DFT results

[DFT (r2SCAN)] alpha-Al2O3 [R-3c], Y on Al's site next to a vacancy of O, charge +2 (remark: such values missed their lab check, which had only other elements): initial-state Al 2p core-level binding energy shift relative to the pristine crystal for an atom 2.0 Å from the defect center = 0.88 eV, initial-state Al 2p core-level binding energy shift relative to the pristine crystal for an atom 2.8 Å from the defect center = 0.47 eV, initial-state Al 2p core-level binding energy shift relative to the pristine crystal for an atom 3.4 Å from the defect center = 0.91 eV, initial-state Al 2p core-level binding energy shift relative to the pristine crystal for an atom 4.3 Å from the defect center = 0.74 eV